Q: What does r2SCAN meta-GGA give for the (10-11) surface of HfSn4Ti6 (R-3m) (d_slab = 9.5 Å)?
A: The electronic DOS in a window of about ±0.2 eV centered on the Fermi energy is 0.984 states/eV per atom.

Task: estimate the GGA-PBEsol result for the (100) surface of FePdNi4 (C2/m) (3.8 Å film).
Answer: electronic DOS in a window of about ±0.2 eV centered on the Fermi energy 1.093 states/eV per atom, spin polarization around the Fermi energy -68.80 % and largest local magnetic moment (spin contribution) 2.801 μ_B